Simulation summary

According to r2SCAN, Ga_Pt (next to 2 Mo, 6 Ni and 4 Pt) in MoPt6Ni5 (Cmmm) (substitution level 1/18) has a density of states within about 0.4 eV of the Fermi energy of 0.906 states/eV per atom, a spin polarisation of the electronic states near the Fermi level of -36.81 % and a highest spin magnetic moment among all atomic sites of 0.880 μB.
According to HSE06, Sc8RuCu2 (P-1) has a density of states within about 0.4 eV of the Fermi energy of 0.438 states/eV per atom.
According to PBEsol, Ca_Mg in Mg2TiIn3S8 (R-3m) (substitution level 1/4) has a density of states within about 0.4 eV of the Fermi energy of 0.287 states/eV per atom, a spin polarisation of the electronic states near the Fermi level of 65.25 %, a total spin moment per cell of 1.983 μB and a highest spin magnetic moment among all atomic sites of 0.697 μB.
At the PBEsol+SOC level, Pt2B (P63/mmc) shows a density of states within about 0.4 eV of the Fermi energy of 0.509 states/eV per atom.
At the PBEsol level, Rh_Nb^{0} in NbRh5Si (P4/mmm) (simulation box of 28 atoms) shows a density of states within about 0.4 eV of the Fermi energy of 0.856 states/eV per atom.
According to HSE06, N substituting for O (next to 2 Al and 1 Pt) in PtAlO4 (I41md) (1 in 16) has a density of states within about 0.4 eV of the Fermi energy of 0.316 states/eV per atom.
At the vdW-DF3-opt1 level, a neutral Li interstitial in BaIrRhO6 (P312) (27-atom cell) (remark: doubtful: the average over energy may be far from the value at the Fermi level itself, and can even change the other way) shows a density of states within about 0.4 eV of the Fermi energy of 0.707 states/eV per atom.
At the PBEsol level, Au_Ru in Ti3MoRu2 (P4/mmm) (substitution level 1/8) shows a density of states within about 0.4 eV of the Fermi energy of 0.670 states/eV per atom.
According to r2SCAN, CaY2Al9 (R-3m) has a density of states within about 0.4 eV of the Fermi energy of 0.426 states/eV per atom.
At the r2SCAN level, a neutral Ni-on-Cr antisite in L12 CrNi3 (Pm-3m) (32-atom cell) shows a density of states within about 0.4 eV of the Fermi energy of 1.245 states/eV per atom, a spin polarisation of the electronic states near the Fermi level of 14.08 %, a total spin moment per cell of 25.82 μB and a highest spin magnetic moment among all atomic sites of 2.614 μB.
According to PBEsol, P_Ge (site 1 of 3) in Ge3Si3C4 (Imm2) (substitution level 1/15) (remark: doubtful: it relaxed to a cell whose proportions differ from the given one's by over 8%) has a density of states within about 0.4 eV of the Fermi energy of 0.198 states/eV per atom.
According to PBEsol, Ta_Hf in CaY2HfAs4 (P2/m) (substitution level 1/4) has a density of states within about 0.4 eV of the Fermi energy of 0.193 states/eV per atom.